Computed values

When Mo_i in cubic perovskite SrTiO3 (Δμi = 0 for all elements, relative to the elemental phases) is calculated with r2SCAN with HSE06 band edges (remark: a lower state may be missing; an unsure finite-size correction; not checked against measurements), the defect formation enthalpy with the Fermi energy at midgap is 1.55 eV and the preferred defect charge q with the electron chemical potential at mid-gap is 6 e. We ran r2SCAN+rVV10 on the band of the rock of CH3 bonded to C (mixed with the rock of CH3 bonded to N; rock of CH2 bonded to C and N; the highest in wavenumber of 4 such; one mode per cell) at the reacting site after the step O-H* + Hf(NEtMe)4 → O-Hf(NEtMe)3* + HNEtMe on amorphous SiO2 with 4.1 OH/nm² (supercell cross-section 1.5 nm²) (remark: not checked against measurements; one small patch, and a learned potential made the glass; the product may have lower forms) and found that its integrated IR absorption intensity per cell, polarised along the surface normal is 18 km/mol. We ran RPBE on a single Pd adatom on Pd(111) (remark: the same calculation in r2SCAN+rVV10 missed its lab check on barriers; the slab's magnetism may be an artefact) and found that its Ed (hopping, easiest direction) is 0.105 eV. When tetrakis(dimethylamido)hafnium adsorbed on a full inhibitor layer of thiophene (bound by thiophene → C4H4S*; 2.5 per nm²), less one molecule per cell, on bare Ru(0001) (1.57 nm² cell) is calculated with r2SCAN+rVV10 (remark: not checked against measurements), the E_ads of the molecule (negative = bound) is -1.67 eV. When O_P in zinc-blende GaP (space group F-43m) (charge state -1, free-carrier scattering neglected, defect concentration 1 × 10²⁰ cm⁻³) is calculated with PBEsol (partly with r2SCAN force constants) + T-matrix and Boltzmann transport (remark: the same calculation in r2SCAN missed its lab check on dopants that give free carriers; the defect's scattering is probably a little low; from a small supercell, whose images affect the defect strongly), the κ_lat at 300 K with the defect modeled as a pure force-constant perturbation is 37.6 W m-1 K-1. When the reaction MoCl5* + Al* → MoCl4* + AlCl* on the Mo(321) surface is calculated with harmonic transition-state theory on optB88-vdW//rev-vdW-DF2 (remark: the same calculation in rev-vdW-DF2 missed its lab check on barriers; the barrier may be far too high, as the path may not begin at the reactant's lowest pose), the log10 of the site-normalized forward rate constant in s⁻¹ at unit coverages, 200 °C is 4.5, the log10 of the site-normalized forward rate constant in s⁻¹ at unit coverages, 300 °C is 5.9, the log10 of the site-normalized forward rate constant in s⁻¹ at unit coverages, 400 °C is 6.9 and the log10 of the reverse rate constant in s⁻¹ at 300 °C, per site at unit coverages is -1.5. When the N_O–H_i pair in monoclinic ZrO2 (charge +2, at a 3-fold site of O, C1 symmetry, local vibrational mode: the 2nd highest of 3, a bend or wag of H across its bond to N) is calculated with DFT-r2SCAN, the mode kinetic energy fraction on the defect H is 0.92, the mode kinetic energy fraction on the defect N is 0.04 and the normalized kinetic energy distribution (KED) weight in the mode for a neighboring O atom 1.48 Å away from the defect's N is 0.04. When the ZnH + Br⁻ channel of DEA to gaseous ZnHBr is calculated with ωB97M-V//ωB97X-D3(BJ) (remark: not checked against measurements), the Eth (thermochemical, 0 K) is 0.78 eV. When Ca_Dy in C-type Dy2O3 (site 8a, first coordination shell 6 × O, average site–O distance 2.28 Å) is calculated with DD-RSH-CAM, the Ca–O nearest-neighbour bond length for charge -1 is 2.34 angstrom and the off-centre displacement of the Ca atom at charge -1 is 0.00 angstrom. We ran ωB97X-D3(BJ) on gaseous HfCl(OEt) (name: chloro(ethoxo)hafnium) and found that its Hf partial atomic charge (Hirshfeld) is 0.43 e, its Cl partial atomic charge (Hirshfeld) is -0.26 e and its Hirshfeld charge on the ethoxy ligand is -0.17 e. When a stack of pseudomorphic Al0.25Ga0.75As on GaAs(001) (interface 2) is calculated with HISS (remark: the alloy is an ordered stand-in; not checked against measurements), the conduction band offset (CBM of Al0.25Ga0.75As less that of GaAs) is 0.18 eV. We ran ωB97M-V//PBE0-D3(BJ) on gaseous CdH and found that its ground-spin-state multiplicity is 2. When an isolated pair of neutral Mn atoms (lowest electronic state found, the interaction energy over the bare nuclei's repulsion) is calculated with scalar-relativistic r2SCAN (remark: not checked against measurements), the screening function χ at an internuclear separation of 1.1 Å is 0.00357, the screening function χ at an internuclear separation of 1.2 Å is 0.00209, the screening function χ at an internuclear separation of 1.3 Å is 0.00121, the screening function χ at an internuclear separation of 1.4 Å is 0.000743, the screening function χ at an internuclear separation of 1.5 Å is 0.000538 and the screening function χ at an internuclear separation of 1.6 Å is 0.000475. We ran r2SCAN+rVV10 + transition-state theory with a kT/h prefactor on a Si dangling bond (backed by one Ge, one O and one Si) near the interface of HfO2/SiO2 on Si0.75Ge0.25(001) strained to Si (0.6 Å into the Si0.75Ge0.25 from interface 1, the upper (001) face of Si0.75Ge0.25 against SiO2, total charge 0, reaction: Si-H + H2O → Si-OH + H2) (remark: one path at one site in one model; the products have a lower arrangement; not checked against measurements) and found that its log10(k_rev/s⁻¹) with zero-point energy correction at 125 °C is -7.5 and its log10(k_rev/s⁻¹) with zero-point energy correction at 400 °C is 1.1. When the B_Si–C_i pair in 4H-SiC (space group P63mc) (4H polytype, charge -1, Cs symmetry, local vibrational mode: the 2nd highest of 3) is calculated with RPBE at r2SCAN's lattice, the vibrational frequency in the harmonic approximation is 1051 1/cm. When an In atom (with a share of the trapped electrons; neighbours O at 2.08, 2.35, 2.35 and 2.48 Å; nearest metal In at 2.87 Å; 2.06 Å from the defect) at an O vacancy holding one H (charge -1; as H on metal; the missing O was bonded to 3 In; nearest metals In at 2.1 Å, In at 2.1 Å, In at 2.2 Å, Ga at 3.3 Å and In at 3.3 Å) in non-crystalline In–Ga–Zn oxide with [In]:[Ga]:[Zn] = 2:1:2 is calculated with HSE06 on r2SCAN geometries (remark: such values missed their lab check, which had only other elements; a learned potential made the glass; metals trap two of the electrons, and in HSE06 such forms are almost never as stable as charge +1), the indium-115 quadrupolar coupling C_Q is -416 MHz and the EFG asymmetry parameter η is 0.30. When the reaction SiH2I* → SiHI* + H* on Si/Ti-terminated C54-TiSi2(131) (axes a < b < c) is calculated with optB88-vdW//rev-vdW-DF2 (remark: the same calculation in rev-vdW-DF2 missed its lab check; the barrier may be too low, as DFT didn't follow the whole path), the reaction barrier measured from the adsorbed reactant is 0.60 eV. We ran DFT-HSE06 on Pt_i in beta-Si3N4 (charge +1, spin 1/2, about Ci symmetry, nucleus: N with 3 Si at 1.74 to 1.75 Å, 2.67 Å from the atom with the most spin, mean of 2 alike) and found that its smallest-magnitude principal value of the ¹⁴N hyperfine tensor is -1.34 MHz, its ¹⁴N principal hyperfine coupling constant (middle by magnitude) is -1.37 MHz, its principal ¹⁴N hyperfine coupling constant of largest magnitude is -1.88 MHz and its core-polarization contribution to the ¹⁴N isotropic hyperfine coupling constant is 0.40 MHz. We ran harmonic transition-state theory on optB88-vdW//rev-vdW-DF2 on the reaction Ni(Cp)* + H* → Ni* + CpH* on Ni-terminated δ-Ni2Si(100) (axes b < a < c) (remark: the same calculation in rev-vdW-DF2 missed its lab check on barriers; the saddle is only one stage's, and another may be higher; DFT didn't follow the whole path) and found that its log10 of the site-normalized forward rate constant in s⁻¹ at unit coverages, 200 °C is 5.4, its log10 of the site-normalized forward rate constant in s⁻¹ at unit coverages, 300 °C is 6.7, its log10 of the site-normalized forward rate constant in s⁻¹ at unit coverages, 400 °C is 7.5 and its log10 of the reverse rate constant in s⁻¹ at 300 °C, per site at unit coverages is 7.5. When the gas-phase reaction SnCl4 + NH3 → SnCl3(NH2) + HCl is calculated with PBE0-D3(BJ), the magnitude of the imaginary frequency at the transition state is 428 1/cm, the TS N-H bond distance (cleaving bond) is 1.371 angstrom, the TS Sn-Cl bond distance (cleaving bond) is 3.247 angstrom, the forming Cl-H bond length in the transition state is 1.474 angstrom and the forming Sn-N bond length in the transition state is 2.066 angstrom. We ran RPBE on rescaled rev-vdW-DF2 geometries on one tungsten atom incorporated on the silicon sublattice in the outermost plane of the silicon-terminated (111) face of NiSi2 (W moves off-site on relaxation) (remark: the same calculation in rev-vdW-DF2 missed its lab check on pure metals) and found that its energy to replace one silicon atom with tungsten using the elemental solids as reservoirs is 0.89 eV and its segregation energy ΔE_seg referenced to a like site 4.6 Å beneath the surface (negative values favour this site) is -0.46 eV. When the gas-phase protolysis RuCp2 + HI → RuCpI + CpH is calculated with transition-state theory with Eckart tunneling on ωB97M-V//ωB97X-D3(BJ) (remark: this method missed its lab check on rates), the log₁₀ reaction probability per collision (100 °C, high-pressure limit) is -21.2, the log₁₀ reaction probability per collision (200 °C, high-pressure limit) is -17.4, the log₁₀ reaction probability per collision (300 °C, high-pressure limit) is -14.9 and the log₁₀ reaction probability per collision (400 °C, high-pressure limit) is -13.2. We ran DD-r2SCAN on Cl on Si's site in diamond cubic Si (space group Fd-3m) (in its lowest form at each charge) and found that its minimum eigenvalue of the elastic dipole tensor P(q = +2), electron chemical potential at the VBM (positive for a defect that expands the host) is 4.3 eV, its intermediate principal double-force moment of the defect (elastic dipole, positive = expansive), charge +2, Fermi level at the top of the valence band is 7.9 eV and its most positive principal value of the elastic dipole tensor for charge state +2, Fermi level pinned at the VBM (positive for an expansive defect) is 8.6 eV. When an O atom (bonded to C; one of 3 alike) of gaseous tricarbonyl(1,3-cyclohexadiene)ruthenium (Ru(chd)(CO)3) (isolated molecule) is calculated with RPBE ΔSCF on r2SCAN+rVV10 geometries (remark: its lab check passed, but lacked some of these elements), the EB(O 1s) (E_vac = 0, calibrated to one experimental line) is 539.00 eV and the XPS chemical shift of O 1s vs. O bonded to 2 H in H2O(g) is -0.90 eV.